Computed values

Compound & Space group & Functional & Volume per atom [Å^3/atom] \\
\hline
orthorhombic Hf7NbC2N2 & No. 25 & r2SCAN meta-GGA & 15.5 \\